First-principles data

PBEsol run on hafnium tin nitride (Hf5Sn3N) in No. 193 finished: formation enthalpy = -0.80 eV/atom